Computed values

trigonal CsGeBiI6 (P312); vdW-DF3-opt2; calculated Eg: 2.41 eV
C6H5ClN2O2 (Pc), at 0.5 GPa; rVV10; calculated Eg: 1.31 eV